1. triclinic HfZr$_3$O$_8$ (P1, #1), +1.5% (001) biaxial strain: DFT (PBEsol) harmonic mean of the directional hole effective masses 1.773 mₑ, strain energy 6.277 meV/atom, mean in-plane stress σ$_∥$ (positive = tensile) 6.307 GPa
2. monoclinic C$_{10}$Br$_8$ (P2$_1$/c, #14): r2SCAN+D4 (remark: doubtful: it includes the strain energy of another functional's geometry) ΔE$_f$ 0.11 eV per atom